[r2SCAN] Al₂BeS₄ in P4̄2m, #111: average volume per atom = 19 Å^3/atom